Relaxed structures from a DFT study of these cases:
- interstitial O in Ta2Si (I4/mcm)
- interstitial O next to a vacancy of Ta in Ta2Si (I4/mcm)
- off-center O on Si's site in Ta2Si (I4/mcm)

They can include metastable forms and reference structures, such as a clean host or a free molecule. Learned potentials proposed many of the starting structures, and made any amorphous part.

A periodic cell (OSi64Ta128), relaxed in r2SCAN:
193
Lattice="-12.3327 0 -10.1034 0 -12.3327 10.1034 -12.3327 0 10.1034" pbc="T T T"
Si -12.373 0 -8.841
Ta -13.348 -2.077 -7.568
Ta -10.335 -1.086 -7.56
Ta -13.344 -4.094 -5.05
Ta -8.24 -1.01 -5.065
Ta -11.331 -2.082 -5.036
Ta -14.412 -1.006 -5.047
Si -12.333 -6.166 -3.789
Si -15.416 -3.084 -3.789
Si -9.246 -3.083 -3.791
Si -6.167 -0.003 -3.791
Ta -10.256 -7.17 -2.53
Ta -14.408 -5.159 -2.527
Ta -11.323 -4.09 -2.526
Ta -13.339 -2.074 -2.526
Ta -7.175 -2.075 -2.529
Ta -16.419 -1.006 -2.53
Ta -10.256 -1.007 -2.526
Si -12.333 -6.163 -1.266
Si -15.412 -3.083 -1.266
Si -9.248 -3.082 -1.264
Si -12.331 0.001 -1.264
Si -6.168 -0.001 -1.264
Ta -13.348 -10.255 -0.01
Ta -11.327 -8.235 -0.01
Ta -14.41 -7.172 -0.004
Ta -8.241 -7.161 -0.006
Ta -16.422 -5.161 -0.004
Ta -10.256 -5.154 0
Ta -19.505 -4.098 -0.01
Ta -13.339 -4.09 -0.002
Ta -7.175 -4.088 0
Ta -17.484 -2.077 -0.01
Ta -11.325 -2.075 -0.002
Ta -5.162 -2.075 0
Ta -20.497 -1.086 -0.017
Ta -14.403 -1.006 0
Ta -8.243 -1.006 -0.001
Ta -2.089 -1.009 -0.006
Si -15.419 -9.249 1.262
Si -9.249 -9.21 1.263
Si -18.498 -6.17 1.262
Si -12.334 -6.163 1.262
Si -6.165 -6.163 1.264
Si -21.582 -3.123 1.263
Si -15.413 -3.084 1.262
Si -9.249 -3.08 1.263
Si -3.086 -3.084 1.264
O -21.582 0 1.263
Si -18.459 0 1.263
Si -12.329 0 1.263
Si -6.17 0 1.263
Ta -14.421 -11.324 2.532
Ta -8.164 -11.247 2.543
Ta -11.384 -10.198 2.533
Ta -13.353 -8.229 2.53
Ta -7.172 -8.235 2.536
Ta -16.422 -7.173 2.523
Ta -10.258 -7.161 2.532
Ta -4.089 -7.172 2.53
Ta -20.574 -5.172 2.532
Ta -14.409 -5.16 2.523
Ta -8.243 -5.154 2.526
Ta -2.077 -5.161 2.53
Ta -23.659 -4.098 2.536
Ta -17.478 -4.104 2.53
Ta -11.324 -4.088 2.526
Ta -5.16 -4.09 2.527
Ta -19.447 -2.135 2.533
Ta -13.337 -2.075 2.526
Ta -7.174 -2.075 2.528
Ta -16.41 -1.009 2.532
Ta -10.256 -1.006 2.526
Ta -4.096 -1.006 2.526
Si -12.349 -12.322 3.794
Si -15.421 -9.247 3.79
Si -9.26 -9.233 3.794
Si -18.496 -6.172 3.79
Si -12.336 -6.161 3.79
Si -6.166 -6.163 3.792
Si -21.572 -3.1 3.794
Si -15.41 -3.086 3.79
Si -9.251 -3.082 3.79
Si -3.087 -3.083 3.792
Si -18.482 -0.01 3.794
Si -12.331 -0.001 3.79
Si -6.168 0.001 3.79
Ta -10.259 -11.323 5.039
Ta -16.423 -11.322 5.052
Ta -19.508 -10.258 5.055
Ta -13.348 -10.253 5.059
Ta -7.168 -10.251 5.067
Ta -17.492 -8.243 5.053
Ta -11.329 -8.234 5.059
Ta -5.155 -8.238 5.053
Ta -20.572 -7.174 5.052
Ta -14.41 -7.172 5.055
Ta -8.243 -7.17 5.056
Ta -2.076 -7.174 5.053
Ta -22.588 -5.163 5.056
Ta -16.422 -5.16 5.055
Ta -10.26 -5.159 5.052
Ta -4.091 -5.159 5.053
Ta -19.502 -4.099 5.059
Ta -13.34 -4.09 5.053
Ta -7.176 -4.09 5.052
Ta -17.484 -2.08 5.059
Ta -11.324 -2.075 5.055
Ta -5.16 -2.074 5.052
Ta -14.408 -1.01 5.052
Ta -8.243 -1.007 5.052
Si -18.499 -12.329 6.317
Si -12.332 -12.329 6.312
Si -21.579 -9.25 6.317
Si -15.416 -9.246 6.315
Si -9.253 -9.25 6.312
Si -3.083 -9.249 6.315
Si -18.495 -6.166 6.315
Si -12.336 -6.166 6.315
Si -6.165 -6.166 6.315
Si -15.416 -3.087 6.315
Si -9.253 -3.083 6.317
Si -12.332 -0.003 6.317
Ta -20.572 -11.323 7.591
Ta -14.408 -11.322 7.577
Ta -8.243 -11.326 7.578
Ta -2.08 -11.326 7.573
Ta -17.484 -10.253 7.57
Ta -11.324 -10.258 7.575
Ta -5.16 -10.259 7.577
Ta -19.502 -8.234 7.57
Ta -13.34 -8.243 7.577
Ta -7.176 -8.243 7.577
Ta -1.011 -8.238 7.576
Ta -16.422 -7.172 7.575
Ta -10.26 -7.174 7.577
Ta -4.091 -7.174 7.577
Ta -20.572 -5.159 7.577
Ta -14.41 -5.16 7.575
Ta -8.243 -5.163 7.573
Ta -17.492 -4.09 7.577
Ta -11.329 -4.099 7.57
Ta -5.155 -4.094 7.576
Ta -13.348 -2.08 7.57
Ta -7.168 -2.082 7.562
Ta -16.423 -1.01 7.577
Ta -10.259 -1.01 7.591
Si -18.482 -12.322 8.835
Si -9.251 -9.251 8.839
Si -21.572 -9.233 8.835
Si -15.41 -9.247 8.84
Si -3.087 -9.249 8.838
Si -18.496 -6.161 8.84
Si -12.336 -6.172 8.84
Si -6.166 -6.17 8.838
Si -15.421 -3.086 8.84
Si -9.26 -3.1 8.835
Si -12.349 -0.01 8.835
Ta -16.41 -11.324 10.098
Ta -10.256 -11.326 10.103
Ta -4.096 -11.327 10.104
Ta -22.668 -11.247 10.086
Ta -13.337 -10.258 10.104
Ta -7.174 -10.257 10.101
Ta -19.447 -10.198 10.096
Ta -17.478 -8.229 10.099
Ta -11.324 -8.245 10.104
Ta -5.16 -8.243 10.102
Ta -14.409 -7.173 10.106
Ta -8.243 -7.179 10.104
Ta -16.422 -5.16 10.106
Ta -10.258 -5.172 10.098
Ta -13.353 -4.104 10.099
Ta -11.384 -2.135 10.096
Si -9.249 -9.253 11.366
Si -15.413 -9.249 11.368
Si -12.334 -6.17 11.368
Ta -14.403 -11.327 12.629
Ta -8.243 -11.326 12.63
Ta -17.484 -10.255 12.639
Ta -11.325 -10.257 12.631
Ta -5.162 -10.258 12.629
Ta -13.339 -8.243 12.631
Ta -7.175 -8.245 12.629
Ta -10.256 -7.179 12.629
Si -9.248 -9.251 13.894
Si -15.412 -9.249 13.895
Si -12.333 -6.17 13.895
Ta -16.419 -11.326 15.159
Ta -10.256 -11.326 15.155
Ta -13.339 -10.259 15.155
Ta -11.323 -8.243 15.155
Ta -11.331 -10.251 17.665

A periodic cell (OSi64Ta127), relaxed in r2SCAN:
192
Lattice="-12.3327 0 -10.1034 0 -12.3327 10.1034 -12.3327 0 10.1034" pbc="T T T"
Si -12.363 -0.039 -8.868
Ta -10.305 -1.049 -7.577
Si -12.341 -0.008 -6.331
Ta -8.254 -0.995 -5.071
Ta -13.348 -4.104 -5.043
Ta -11.344 -2.089 -5.043
Ta -14.416 -1.015 -5.049
Si -12.321 -6.172 -3.774
Si -15.419 -3.082 -3.778
Si -9.252 -3.077 -3.795
Ta -14.406 -5.162 -2.517
Ta -17.496 -4.087 -2.522
Ta -11.324 -4.091 -2.52
Ta -19.517 -2.065 -2.517
Ta -13.341 -2.075 -2.523
Ta -7.179 -2.071 -2.532
Ta -16.434 -0.999 -2.514
Ta -10.261 -1.004 -2.535
Si -12.324 -6.176 -1.259
Si -15.419 -3.08 -1.258
Si -9.25 -3.077 -1.266
Si -6.172 0 -1.266
Ta -13.345 -10.266 0.003
Ta -11.316 -8.237 0.003
Ta -14.405 -7.177 0
Ta -8.244 -7.165 -0.017
Ta -16.426 -5.156 0.005
Ta -10.248 -5.153 0.002
Ta -19.516 -4.076 0
Ta -13.34 -4.097 0.004
Ta -7.177 -4.083 -0.004
Ta -17.506 -2.066 0
Ta -11.328 -2.074 -0.003
Ta -5.167 -2.073 -0.004
Ta -14.407 -1.001 0.001
Ta -8.248 -1.002 0.001
Ta -2.085 -1.005 -0.017
Ta -20.723 -0.859 0.034
Si -9.21 -9.219 1.236
Si -21.606 -3.077 1.25
Si -15.405 -9.255 1.264
Si -18.504 -6.161 1.262
Si -12.327 -6.177 1.264
Si -6.166 -6.157 1.261
Si -15.421 -3.078 1.262
Si -9.25 -3.077 1.264
Si -3.093 -3.084 1.261
Si -12.33 0 1.264
Si -6.173 0.001 1.264
Ta -11.278 -10.304 2.427
Ta -14.43 -11.35 2.526
Ta -8.201 -11.277 2.526
Ta -13.307 -8.275 2.532
Ta -7.155 -8.22 2.543
Ta -16.424 -7.173 2.521
Ta -10.232 -7.153 2.526
Ta -4.083 -7.172 2.532
Ta -20.586 -5.151 2.518
Ta -14.409 -5.158 2.521
Ta -2.078 -5.166 2.532
Ta -8.234 -5.15 2.53
Ta -17.501 -4.081 2.531
Ta -11.325 -4.09 2.523
Ta -5.163 -4.087 2.53
Ta -19.513 -2.069 2.483
Ta -13.339 -2.073 2.527
Ta -7.176 -2.073 2.528
Ta -1.029 -2.094 2.543
Ta -16.431 -0.997 2.518
Ta -10.259 -1.006 2.532
Ta -4.1 -1.015 2.53
Si -15.414 -9.252 3.779
Si -9.241 -9.241 3.773
Si -18.504 -6.165 3.783
Si -12.331 -6.169 3.779
Si -6.157 -6.155 3.798
Si -21.583 -3.088 3.789
Si -15.417 -3.078 3.783
Si -9.252 -3.081 3.793
Si -3.094 -3.093 3.798
Si -18.494 0 3.789
Ta -16.42 -11.325 5.049
Ta -10.266 -11.316 5.022
Ta -13.332 -10.262 5.02
Ta -11.32 -8.25 5.02
Ta -17.489 -8.242 5.047
Ta -14.407 -7.176 5.038
Ta -16.424 -5.158 5.042
Ta -10.257 -5.162 5.049
Ta -19.507 -4.09 5.046
Ta -13.34 -4.093 5.047
Ta -17.493 -2.075 5.046
Ta -19.506 -10.254 5.062
Ta -7.16 -10.238 5.06
Ta -5.145 -8.234 5.061
Ta -20.574 -7.169 5.051
Ta -8.235 -7.166 5.054
Ta -2.071 -7.178 5.07
Ta -22.59 -5.161 5.056
Ta -4.089 -5.16 5.068
Ta -7.176 -4.087 5.063
Ta -11.328 -2.076 5.062
Ta -5.163 -2.073 5.063
Ta -14.414 -1.008 5.051
Ta -8.249 -1.001 5.051
Si -18.502 -12.331 6.32
Si -12.335 -12.331 6.302
Si -6.172 -12.33 6.309
Si -15.406 -9.25 6.303
Si -3.077 -9.262 6.329
Si -21.58 -9.245 6.333
Si -9.251 -9.248 6.302
Si -18.495 -6.162 6.309
Si -12.332 -6.176 6.303
Si -6.168 -6.163 6.326
Si -15.42 -3.087 6.309
Si -9.251 -3.08 6.32
Si -12.337 -0.002 6.333
Ta -20.572 -11.325 7.571
Ta -14.409 -11.327 7.567
Ta -8.245 -11.322 7.569
Ta -23.63 -10.284 7.631
Ta -11.323 -10.259 7.568
Ta -5.159 -10.258 7.584
Ta -17.49 -10.25 7.569
Ta -13.332 -8.25 7.564
Ta -0.984 -8.265 7.573
Ta -19.512 -8.225 7.577
Ta -7.175 -8.242 7.58
Ta -22.561 -7.182 7.6
Ta -16.419 -7.173 7.568
Ta -10.255 -7.173 7.567
Ta -4.087 -7.176 7.586
Ta -20.574 -5.154 7.571
Ta -14.409 -5.164 7.568
Ta -8.25 -5.148 7.589
Ta -17.495 -4.088 7.57
Ta -11.333 -4.092 7.569
Ta -13.357 -2.07 7.577
Ta -16.428 -1.008 7.571
Ta -10.257 -1.01 7.571
Si -12.333 -12.331 8.835
Si -15.407 -9.252 8.833
Si -3.073 -9.258 8.844
Si -9.251 -9.249 8.835
Si -18.496 -6.157 8.836
Si -12.33 -6.175 8.833
Si -6.169 -6.163 8.846
Si -15.425 -3.086 8.836
Si -18.53 -12.32 8.853
Si -21.577 -9.331 8.89
Si -9.262 -3.052 8.853
Si -12.251 -0.005 8.89
Ta -16.424 -11.329 10.096
Ta -10.258 -11.324 10.098
Ta -4.096 -11.334 10.105
Ta -13.336 -10.26 10.1
Ta -7.176 -10.254 10.101
Ta -19.395 -10.162 10.098
Ta -17.462 -8.218 10.101
Ta -11.322 -8.246 10.1
Ta -5.152 -8.242 10.107
Ta -14.401 -7.181 10.1
Ta -8.249 -7.175 10.104
Ta -16.422 -5.161 10.102
Ta -10.253 -5.158 10.096
Ta -13.364 -4.12 10.101
Ta -11.421 -2.187 10.098
O -21.908 -12.007 11.311
Si -18.505 -12.308 11.353
Si -15.406 -9.253 11.368
Si -9.249 -9.252 11.367
Si -12.33 -6.176 11.368
Ta -14.402 -11.327 12.636
Ta -8.244 -11.324 12.636
Ta -11.323 -10.259 12.627
Ta -5.159 -10.257 12.626
Ta -17.475 -10.247 12.644
Ta -13.332 -8.25 12.636
Ta -7.177 -8.243 12.63
Ta -10.256 -7.18 12.636
Ta -11.335 -4.107 12.644
Si -12.331 -12.331 13.902
Si -6.168 -12.33 13.896
Si -9.251 -9.251 13.902
Si -15.402 -9.248 13.904
Si -12.334 -6.18 13.904
Ta -16.421 -11.325 15.159
Ta -10.267 -11.315 15.175
Ta -13.333 -10.261 15.175
Ta -11.321 -8.249 15.175
Ta -14.4 -11.353 17.703

A periodic cell (OSi63Ta128), relaxed in r2SCAN:
192
Lattice="-12.3327 0 -10.1034 0 -12.3327 10.1034 -12.3327 0 10.1034" pbc="T T T"
Si -12.288 -0.062 -8.878
Ta -13.284 -2.034 -7.536
Ta -11.381 -2.034 -5.094
Ta -8.302 -0.965 -5.06
Ta -13.331 -4.088 -5.041
Ta -14.394 -1.061 -5.019
Si -12.336 -6.173 -3.788
Si -15.416 -3.103 -3.781
Si -9.28 -3.069 -3.809
Si -12.377 -0.062 -3.751
Si -18.482 -0.001 -3.793
Ta -14.412 -5.17 -2.519
Ta -8.242 -5.147 -2.532
Ta -11.326 -4.097 -2.528
Ta -13.349 -2.116 -2.485
Ta -7.187 -2.071 -2.542
Ta -16.419 -1.018 -2.523
Ta -10.263 -1.01 -2.522
Ta -4.093 -1.002 -2.525
Si -12.334 -6.165 -1.263
Si -15.432 -3.095 -1.251
Si -9.25 -3.077 -1.268
Si -18.499 -0.008 -1.263
Si -12.341 -0.003 -1.26
Si -6.166 -0.004 -1.263
Ta -13.326 -10.266 0.006
Ta -11.317 -8.24 -0.021
Ta -14.411 -7.185 0.004
Ta -8.237 -7.161 -0.009
Ta -16.425 -5.167 0.005
Ta -10.255 -5.149 -0.004
Ta -19.5 -4.102 -0.001
Ta -13.347 -4.089 0.004
Ta -7.168 -4.08 -0.003
Ta -17.499 -2.077 0.007
Ta -11.325 -2.072 0.004
Ta -5.145 -2.071 0.016
Ta -20.579 -1.018 -0.003
Ta -14.415 -1.008 0.007
Ta -8.24 -1.002 -0.001
Ta -2.069 -1.01 -0.004
Si -9.234 -9.232 1.24
Si -15.389 -9.288 1.286
Si -18.494 -6.176 1.265
Si -12.329 -6.152 1.254
Si -6.166 -6.158 1.265
Si -21.582 -3.103 1.255
Si -15.423 -3.084 1.268
Si -9.243 -3.077 1.26
Si -3.053 -3.069 1.283
Si -18.516 -0.001 1.267
Si -12.336 0 1.267
Ta -11.345 -10.195 2.433
Ta -8.284 -11.329 2.513
Ta -17.472 -10.261 2.541
Ta -19.496 -8.249 2.526
Ta -13.334 -8.188 2.523
Ta -7.181 -8.239 2.524
Ta -16.413 -7.193 2.529
Ta -10.256 -7.162 2.515
Ta -4.098 -7.173 2.53
Ta -20.57 -5.167 2.526
Ta -14.414 -5.157 2.529
Ta -8.24 -5.151 2.523
Ta -17.497 -4.091 2.526
Ta -11.319 -4.076 2.523
Ta -5.146 -4.085 2.528
Ta -19.522 -2.083 2.528
Ta -13.346 -2.075 2.527
Ta -7.162 -2.071 2.524
Ta -22.604 -1.061 2.494
Ta -16.438 -1.004 2.53
Ta -10.253 -1.003 2.526
Ta -4.03 -0.965 2.534
Ta -14.223 -11.338 2.602
O -12.333 -11.285 3.789
Si -15.378 -9.263 3.801
Si -9.287 -9.263 3.777
Si -18.492 -6.167 3.788
Si -6.173 -6.167 3.789
Si -12.333 -6.136 3.789
Si -21.601 -3.085 3.792
Si -15.424 -3.079 3.791
Si -9.241 -3.079 3.787
Si -3.065 -3.085 3.785
Si -18.528 -0.003 3.785
Si -12.333 -0.001 3.789
Si -6.138 -0.003 3.793
Ta -10.442 -11.338 4.975
Ta -19.496 -10.26 5.049
Ta -7.193 -10.261 5.036
Ta -20.567 -7.173 5.047
Ta -8.253 -7.193 5.048
Ta -22.59 -5.171 5.05
Ta -10.252 -5.157 5.048
Ta -19.519 -4.085 5.049
Ta -5.143 -2.083 5.049
Ta -8.228 -1.004 5.047
Ta -16.381 -11.329 5.065
Ta -13.32 -10.195 5.145
Ta -17.484 -8.239 5.053
Ta -11.331 -8.188 5.055
Ta -5.169 -8.249 5.051
Ta -14.409 -7.162 5.063
Ta -2.078 -7.179 5.053
Ta -16.425 -5.151 5.055
Ta -4.095 -5.167 5.051
Ta -13.346 -4.076 5.055
Ta -7.168 -4.091 5.052
Ta -17.503 -2.071 5.054
Ta -11.32 -2.075 5.051
Ta -14.412 -1.003 5.051
Si -6.183 -12.33 6.309
Si -9.277 -9.288 6.291
Si -3.087 -9.256 6.314
Si -21.575 -9.248 6.309
Si -15.431 -9.232 6.337
Si -18.499 -6.158 6.312
Si -12.336 -6.152 6.324
Si -6.172 -6.176 6.312
Si -15.423 -3.077 6.317
Si -9.243 -3.084 6.309
Si -12.329 0 6.31
Ta -20.566 -11.327 7.571
Ta -14.433 -11.313 7.605
Ta -8.257 -11.338 7.57
Ta -17.495 -10.258 7.586
Ta -11.34 -10.266 7.572
Ta -5.158 -10.26 7.58
Ta -7.185 -8.254 7.572
Ta -19.5 -8.235 7.572
Ta -13.348 -8.24 7.599
Ta -1.009 -8.247 7.58
Ta -22.588 -7.167 7.568
Ta -16.428 -7.161 7.587
Ta -10.254 -7.185 7.574
Ta -4.093 -7.184 7.578
Ta -8.241 -5.167 7.573
Ta -14.41 -5.149 7.581
Ta -17.497 -4.08 7.581
Ta -11.319 -4.089 7.574
Ta -5.165 -4.102 7.578
Ta -13.34 -2.072 7.574
Ta -7.167 -2.077 7.571
Ta -10.25 -1.008 7.57
Si -9.256 -9.26 8.833
Si -3.077 -9.26 8.848
Si -21.571 -9.24 8.826
Si -18.499 -6.157 8.84
Si -12.331 -6.165 8.841
Si -6.166 -6.182 8.841
Si -15.415 -3.077 8.845
Si -9.234 -3.095 8.829
Si -12.324 -0.003 8.838
Si -15.427 -9.24 8.855
Ta -22.565 -11.313 10.076
Ta -16.432 -11.327 10.11
Ta -10.261 -11.327 10.107
Ta -4.075 -11.338 10.111
Ta -19.503 -10.258 10.095
Ta -13.344 -10.257 10.108
Ta -7.174 -10.26 10.101
Ta -5.147 -8.254 10.109
Ta -17.498 -8.235 10.109
Ta -11.324 -8.247 10.101
Ta -14.41 -7.167 10.113
Ta -8.239 -7.184 10.103
Ta -10.254 -5.17 10.096
Ta -16.423 -5.147 10.109
Ta -13.34 -4.097 10.105
Ta -11.316 -2.116 10.062
Si -6.149 -12.33 11.372
Si -9.246 -9.256 11.367
Si -15.423 -9.248 11.372
Si -12.329 -6.173 11.366
Ta -14.415 -11.327 12.632
Ta -8.226 -11.33 12.634
Ta -17.502 -10.26 12.632
Ta -11.324 -10.258 12.632
Ta -13.342 -8.244 12.632
Ta -10.255 -7.179 12.628
Ta -14.408 -5.171 12.631
Ta -11.334 -4.088 12.619
Si -15.423 -9.251 13.893
Si -9.243 -9.251 13.891
Si -12.333 -6.166 13.892
Ta -16.439 -11.33 15.151
Ta -10.251 -11.327 15.153
Ta -13.341 -10.258 15.152
Ta -11.323 -8.244 15.152
Ta -14.404 -11.327 17.677
Ta -11.321 -10.257 17.676
